Simulation summary

compound; symmetry; functional; result
orthorhombic La5Bi4Te; Immm; r2SCAN+rVV10; "interband ε2 at 0.5 eV 1.0; interband ε2 at 0.75 eV 0.48; interband ε2 at 1 eV 0.79; interband ε2 at 1.25 eV 3.7; interband ε2 at 1.5 eV 8.2; interband ε2 at 2 eV 10"
MnAs2O6; P-31m; r2SCAN+U; "elastic tensor component C11 365 GPa; elastic tensor component C12 151 GPa; elastic tensor component C13 70.0 GPa; elastic tensor component C33 183 GPa; elastic tensor component C44 49.1 GPa; elastic tensor component C15 6.6 GPa"
monoclinic Zr5TaN6; C2/m; r2SCAN; elastic tensor component C46 53.9 GPa
rhombohedral Tl2MnSnCl6; R-3; r2SCAN+U+rVV10; average volume per atom 27.9 Å³ per atom
monoclinic PtGeAs; P21/c; r2SCAN shifted to the HSE06 gap; "zero-frequency electronic refractive index 5.29; high-frequency dielectric constant ε∞ 28.0; refractive index at 589 nm 4.48; static electronic birefringence 0.582; birefringence Δn at 589 nm 0.685; optical absorption edge at 1 μm⁻¹ (direct transitions only) 0.62 eV"
orthorhombic Ir5Ga6; Immm; r2SCAN; product of resistivity and electron mean free path along the least favourable axis 31.3 ×10⁻¹⁶ Ω m²
orthorhombic Mg3Ga4; Immm; r2SCAN; DOS at EF 0.33 per eV per atom
orthorhombic NaPdAuO4; Imma; r2SCAN; r2SCAN-calculated gap in the absence of spin-orbit effects 0.18 eV
orthorhombic Mg2AgGa3; Fmmm; r2SCAN; "unscreened Drude plasma energy 7.13 eV; minimum unscreened ħω_p over polarizations 5.73 eV; energy of the lowest-lying plasmon 12.75 eV; Q_LSP (−ε′/ε″) at 633 nm 0.40; solar-weighted absorptance of an optically thick sample 24 %; visible light transmittance of a 10 nm film 12 %"
tetragonal Y2AuGa; P4/mmm; r2SCAN; calculated E_gap with SO coupling 0.00 eV
monoclinic BaCa2LaTe4; P2/m; r2SCAN+rVV10; elastic tensor component C46 14.4 GPa
monoclinic Na3WN3; Cc; r2SCAN + SOC; "spin splitting of the valence band 0.00 meV; conduction-electron spin splitting 0.00 meV; conduction-band spin-splitting constant α 0.05 eV Å"
tetragonal Cu2Au3; I4/mmm; r2SCAN; DOS at EF 0.28 per eV per atom
Sr2LuUO6; Fm-3m; HSE06; calculated min. direct gap 3.75 eV
triclinic C12H14O5S; P-1; r2SCAN+rVV10 shifted to the HSE06 gap; "zero-frequency electronic refractive index 1.63; high-frequency dielectric constant ε∞ 2.66; refractive index at 589 nm 1.65; static electronic birefringence 0.070; birefringence Δn at 589 nm 0.075; V-number 62"
monoclinic CaW(PO4)2; C2/m; r2SCAN+U; heat of formation -2.64 eV atom⁻¹
tetragonal Mn2NiIr9; P4/mmm; r2SCAN; magnetic moment 0.00 μB per atom
triclinic C7H10OS4Si; P-1; r2SCAN+rVV10; effective mass of electrons 3.00 m_e
OsSbSe; P21/c; r2SCAN; "zz component of the Sb electric-field-gradient tensor in its principal axis system 41.2 ×10²¹ V/m²; antimony electric field gradient (EFG) asymmetry parameter 0.17; modulus of the antimony nuclear quadrupole coupling e²Qq/h 541 MHz; highest Sb NQR frequency 161 MHz; zz component of the Se electric-field-gradient tensor in its principal axis system 6.13 ×10²¹ V/m²; selenium electric field gradient (EFG) asymmetry parameter 0.86"
Co2O(CO3)2; C2; r2SCAN+U; "maximum spin moment within an atomic sphere 2.73 μ_B; mean spin-splitting energy over the uppermost 1 eV of the occupied bands 0.025 eV; average spin splitting within 1 eV above the conduction band minimum 0.009 eV; relative energy of the lowest-lying non-altermagnetic spin structure (lowest altermagnet taken as zero) 0.7 meV per magnetic atom"
Ba3LaLuS6; R-3c; r2SCAN + SOC; "valence-band spin-orbit splitting ΔSO 0.13 eV; spin splitting of the valence band 0.00 meV; valence-band spin-splitting constant 0.00 eV Å; conduction-electron spin splitting 0.00 meV; conduction-band spin-splitting constant α 0.00 eV Å"
triclinic C18H10F6; P-1; r2SCAN+rVV10; "number of electrons in occupied 2p states per C atom 2.5; centroid of the occupied C 2p PDOS (E_VBM = 0) -5.89 eV; number of electrons in occupied 1s states per H atom 0.7; centroid of the occupied H 1s PDOS (E_VBM = 0) -6.79 eV; number of electrons in occupied 2p states per F atom 5.0; centroid of the occupied F 2p PDOS (E_VBM = 0) -7.06 eV"
ScRuH; Pmma; r2SCAN; ⟨ε2^inter⟩ (800–2500 nm) 18
Ti6Ga2Al; P-62m; r2SCAN; "number of electrons in occupied 3p states per Al atom 2.6; band center ε_3p − EF of occupied Al states -2.16 eV"
hexagonal Zr4AlSnC2; P-6m2; r2SCAN; "plasma frequency ωp 3.94 eV; rms electron group velocity at EF 6.04 ×10⁵ m/s; bulk resistivity × electron mean free path 19.5 ×10⁻¹⁶ Ω m²; ωp,min 2.96 eV; largest principal plasma frequency 4.35 eV; resistivity × MFP along the best axis 16.4 ×10⁻¹⁶ Ω m²"
orthorhombic LaBiO3; Pnma; r2SCAN; "density of states effective mass for electrons 3.3 m_e; Nc at 300 K 1.5e+20 cm^-3; spacing of the two lowest CBs 0.00 eV; effective mass of holes 1.3 m_e; density of states effective mass of holes 1.3 m_e; Nv at 300 K 3.9e+19 cm^-3"
cubic RuRhGaGe; F-43m; r2SCAN; bulk modulus B0 218 GPa
triclinic C10H7ClN4; P-1; HSE06; calculated E_gap 3.98 eV
Ba2ScSnTe5; Cmc21; r2SCAN+rVV10; "Ba 5d PDOS at EF (states/eV/Ba atom) 0.071; Sc 3d PDOS at EF (states/eV/Sc atom) 0.21; Sn 5s PDOS at EF (states/eV/Sn atom) 0.51; Sn 5p PDOS at EF (states/eV/Sn atom) 0.16; Te 5s PDOS at EF (states/eV/Te atom) 0.010; Te 5p PDOS at EF (states/eV/Te atom) 0.28"
hexagonal Hf2Zr2Al3; P6/mmm; r2SCAN; bulk modulus B0 116 GPa
hexagonal MnTa3S6; P6322; r2SCAN; "product of resistivity and electron mean free path along the least favourable axis 144 ×10⁻¹⁶ Ω m²; current spin polarisation P 35 %"
Mg4Ga2Al5; P2/m; r2SCAN; product of resistivity and electron mean free path along the least favourable axis 10.5 ×10⁻¹⁶ Ω m²